With SCAN, we obtain for YTaN2O in #69 a hole mass (harmonic mean over directions) of 0.353 m_e.
With HSE06+D3, we obtain for C12H10Cl2HgN2O4 in #2 (remark: doubtful) a hole mass (harmonic mean over directions) of 2.610 m_e.
With MGGAC, we obtain for ordered Al1.5Ga0.5Se3 in #8 (+1.5% biaxial strain parallel to (001)) a hole mass (harmonic mean over directions) of 0.739 m_e.
With r²SCAN+D3(BJ)-ATM, we obtain for C8H26Al2N4 in #2 (+1% biaxial strain parallel to (001)) a hole mass (harmonic mean over directions) of 3.126 m_e, an energy relative to the unstrained cell of 0.100 meV/atom and a mean in-plane stress, positive in tension of 0.190 GPa.
Calculations on RbCuC2 in #131 with LDA (remark: doubtful: it relaxed to a cell whose proportions differ from the given one's by over 8%) yield a hole mass (harmonic mean over directions) of 0.893 m_e, a shear modulus (Hill average) of 18.11 GPa, a Young's modulus (Hill average) of 47.54 GPa, an elastic constant C11 of 221.1 GPa and an elastic constant C12 of 11.72 GPa.
With PBEsol, we obtain for silver aluminium oxide (AgAlO2) in #194 (shear strain of +2.25% between the [0001] and [11-20] directions) (remark: doubtful: two programs disagree under PBEsol) a hole mass (harmonic mean over directions) of 3.332 m_e.
With PBEsol, we obtain for BaLaAlS4 in #11 a hole mass (harmonic mean over directions) of 0.586 m_e.
With r2SCAN, we obtain for CsTiSe2 in C2/c (remark: doubtful) a hole mass (harmonic mean over directions) of 4.001 m_e.
Calculations on C6H3Cl3 in C2/c (-1.6% biaxial strain in the (001) plane) with PBEsol+D3(BJ) yield a hole mass (harmonic mean over directions) of 2.101 m_e.
Calculations on Cu4InGaAl2S8 in Amm2 (+2% uniaxial strain along [100]) with GLLB-SC yield a hole mass (harmonic mean over directions) of 0.585 m_e.
With LDA, we obtain for C5H5BrClN in Pca21 (at 2 GPa) (remark: doubtful) a hole mass (harmonic mean over directions) of 3.057 m_e.
With PBEsol, we obtain for AgSeO3 in #11 (remark: doubtful) a hole mass (harmonic mean over directions) of 2.834 m_e.
Calculations on beryllium peroxide (BeO2) in #205 with HSE06 (remark: doubtful) yield a hole mass (harmonic mean over directions) of 1.022 m_e.
With PBEsol, we obtain for CaAl2Po4 in #97 a hole mass (harmonic mean over directions) of 0.143 m_e.
Calculations on Li2ThBi2 in #164 (at p = 3 GPa) with r2SCAN yield a hole mass (harmonic mean over directions) of 0.285 m_e.
Calculations on MgCdZn4O6 in #156 with PBEsol (remark: doubtful: the gap is so narrow that the bands may be inverted) yield a hole mass (harmonic mean over directions) of 0.489 m_e.
With HISS, we obtain for α-oxygen (O) (at p = 4.5 GPa) (remark: doubtful) a hole mass (harmonic mean over directions) of 3.116 m_e.
Calculations on Ga5Al2As4P3 in #160 with PBEsol yield a hole mass (harmonic mean over directions) of 0.173 m_e.
Calculations on CaAgTeI in #166 with r2SCAN yield a hole mass (harmonic mean over directions) of 0.562 m_e.
With MS-PBEl, we obtain for C10H2I2O2S2 in P21/c (at 4.5 GPa) a hole mass (harmonic mean over directions) of 1.460 m_e.
With r²SCAN+D3(BJ), we obtain for CH2ClI in #33 (-1% biaxial strain parallel to (001)) a hole mass (harmonic mean over directions) of 2.602 m_e.
With BLYP, we obtain for NBT (NaBiTi2O6) in #35 (in the NaBiSn2O6 lattice) a hole mass (harmonic mean over directions) of 1.940 m_e.
With PBEsol, we obtain for ordered Mg0.2Cd0.4Zn0.4O in #21 (remark: doubtful) a hole mass (harmonic mean over directions) of 1.669 m_e.
Calculations on C7H5Cl2NO2 in #2 with r2SCAN (remark: doubtful) yield a hole mass (harmonic mean over directions) of 4.132 m_e.
With MS2, we obtain for Na2TeF6 in #162 (P-31m-type order, 33% pairs of dissimilar atoms) (remark: doubtful) a hole mass (harmonic mean over directions) of 3.172 m_e.
Calculations on higher manganese silicide Mn4Si7 (+1.6% axial strain along [001] at fixed cross-section) with PBEsol yield a hole mass (harmonic mean over directions) of 1.996 m_e, an energy relative to the unstrained cell of 3.574 meV/atom and a uniaxial stress, positive in tension of 6.052 GPa.
With r²SCAN+D3(BJ), we obtain for C2Cl4N3P in #63 (under uniaxial strain of -2% in the [001] direction) a hole mass (harmonic mean over directions) of 1.857 m_e, an energy relative to the unstrained cell of 0.834 meV/atom and a uniaxial stress, positive in tension of -0.756 GPa.
With rVV10, we obtain for C14H12O8S4 in #2 (remark: doubtful: the cell isn't fully relaxed) a hole mass (harmonic mean over directions) of 2.115 m_e.
Calculations on LiTlO in #59 with r2SCAN (remark: doubtful) yield a hole mass (harmonic mean over directions) of 0.898 m_e.
Calculations on Cs2TlCl3 in #71 with mTASK (remark: doubtful) yield a hole mass (harmonic mean over directions) of 1.866 m_e.
Calculations on ZnHgV2O7 in C2/m (C2 order with 67% unlike pairs) with PBEsol yield a hole mass (harmonic mean over directions) of 2.038 m_e, a median energy of the optical transitions of 5.100 eV and an energy relative to the C2 order with 100% unlike pairs of 1.330 meV/atom.
Calculations on In7Te10 in #155 with r2SCAN yield a hole mass (harmonic mean over directions) of 3.054 m_e.